Calculations on Mn3Pt2W3 (P-6m2) with MACE-MPA-0 (machine-learned potential) yield a stiffness matrix element C44 of 66.62 GPa, a Poisson's ratio (Voigt–Reuss–Hill average) of 0.328, a polycrystalline longitudinal elastic wave velocity vl of 4.298 km s⁻¹, an aggregate shear-wave velocity VS of 2.175 km s⁻¹ and an elastic Debye temperature θD of 295.9 K.
With PET-OMat-S (machine-learned potential), we obtain for MgMnO2 (P3m1) (remark: not the ground state) a stiffness matrix element C44 of 37.64 GPa.
Calculations on ordered Mg0.8Zn0.2O (R-3m) with rigid-ion Morse (force field) yield a stiffness matrix element C44 of 99.95 GPa, a Poisson's ratio (Voigt–Reuss–Hill average) of 0.251, a polycrystalline longitudinal elastic wave velocity vl of 8.516 km s⁻¹, an aggregate shear-wave velocity VS of 4.911 km s⁻¹ and an elastic Debye temperature θD of 768.4 K.
With PET-OMat-S (machine-learned potential), we obtain for IrO3Ru (R3c) (remark: doubtful: it relaxed to a cell whose proportions differ from the given one's by over 8%) a stiffness matrix element C44 of 128.4 GPa.
Calculations on Fe2Mn (I4/mmm) with MACE-MPA-0 (machine-learned potential) yield a stiffness matrix element C44 of 132.8 GPa, a Poisson's ratio (Voigt–Reuss–Hill average) of 0.218, a polycrystalline longitudinal elastic wave velocity vl of 4.713 km s⁻¹, an aggregate shear-wave velocity VS of 2.830 km s⁻¹ and an elastic Debye temperature θD of 419.7 K.
Calculations on B2 RuZr with DFT-PBEsol yield a stiffness matrix element C44 of 67.98 GPa, a Poisson's ratio (Voigt–Reuss–Hill average) of 0.313, a polycrystalline longitudinal elastic wave velocity vl of 5.744 km s⁻¹, an aggregate shear-wave velocity VS of 2.996 km s⁻¹ and an elastic Debye temperature θD of 389.2 K.
With DFT-PBEsol, we obtain for PdScSn (F-43m) a stiffness matrix element C44 of 32.98 GPa, a Poisson's ratio (Voigt–Reuss–Hill average) of 0.350, a polycrystalline longitudinal elastic wave velocity vl of 4.627 km s⁻¹, an aggregate shear-wave velocity VS of 2.220 km s⁻¹ and an elastic Debye temperature θD of 269.0 K.
Calculations on gamma′-Co3Nb with DFT-PBE yield a stiffness matrix element C44 of 161.2 GPa, a Poisson's ratio (Voigt–Reuss–Hill average) of 0.267, a polycrystalline longitudinal elastic wave velocity vl of 6.614 km s⁻¹, an aggregate shear-wave velocity VS of 3.727 km s⁻¹ and an elastic Debye temperature θD of 539.8 K.
Calculations on CaHfO2S (P4/mmm) (at 3 GPa) with SevenNet-l3i5 (machine-learned potential) yield a stiffness matrix element C44 of 34.74 GPa.
With EAM (force field), we obtain for CoPt2Cu (P-6m2) a stiffness matrix element C44 of 41.72 GPa, a Poisson's ratio (Voigt–Reuss–Hill average) of 0.393, a polycrystalline longitudinal elastic wave velocity vl of 4.004 km s⁻¹, an aggregate shear-wave velocity VS of 1.680 km s⁻¹ and an elastic Debye temperature θD of 242.6 K.
With EAM (force field), we obtain for AuCuMg6 (P4/mmm) a stiffness matrix element C44 of 34.49 GPa.
With MACE-MPA-0 (machine-learned potential), we obtain for NiBi2SnO6 (R3) a stiffness matrix element C44 of 49.63 GPa, a Poisson's ratio (Voigt–Reuss–Hill average) of 0.298, a polycrystalline longitudinal elastic wave velocity vl of 4.437 km s⁻¹, an aggregate shear-wave velocity VS of 2.378 km s⁻¹ and an elastic Debye temperature θD of 331.9 K.